First-principles data

low-density a-InGaZnO$_4$ model with ρ = 5.24 g·cm⁻³, O atom (bonded to 2 Ga and 1 Zn; 2.96 Å from the defect) at an O vacancy (charge 0; the missing O was bonded to 2 In and 2 Zn; nearest metals In at 1.8 Å, In at 2.2 Å, Zn at 2.5 Å and Zn at 2.6 Å) by DFT (r2SCAN) (remark: not checked against measurements; a learned potential made the glass; with the core hole its sign may differ) => initial-state O 1s binding-energy shift (relative to its element's mean in the defect-free film) 0.36 eV, initial-state O 1s binding-energy shift (relative to the same atom without the defect) 0.14 eV
α-cristobalite SiO2(101) with 4.9 F per nm², etch step (*O)SiF3 + F(g) → *O• + SiF4(g) (F• breaking the last Si-O back bond, from the Si side; once the site has reacted with 2 HF), 1.63 nm² cell by r2SCAN+rVV10 => Bader charge of the reacting Si atom at the transition state 3.39 e, Bader charge of the reacting O atom at the transition state -1.64 e, Bader charge of the reacting F atom at the transition state -0.24 e
ferroelectric o-phase (Pca21) Hf$_{0.5}$Zr$_{0.5}$O$_2$ (111) layer between two grounded Ru (0001) contacts, 6 cation planes thick, ordered alloy, hcp Ru strained to fit the film, abrupt single-domain model, polarization counted from cubic fluorite, with W in place of all the outermost cations and 1 O added for each outermost cation at its top interface by RPBE on r2SCAN+rVV10 geometries (remark: not checked against measurements) => difference between the polarities in the two interfaces' mean electron barrier (polarized up minus down) -0.26 eV, energy difference between the polarities (polarized up minus down) -0.39 J/m²
bare copper(111), bis(cyclopentadienyl)cobalt adsorbed on a full inhibitor layer of acetylacetone (enol) (bound by Hacac → C5H7O2* + ½ H2; 2.7 per nm²), surface cell area 1.48 nm² by rev-vdW-DF2//r2SCAN+rVV10 (remark: not checked against measurements; the inhibitors move aside, over an unknown barrier) => molecular adsorption energy (negative if bound) -0.66 eV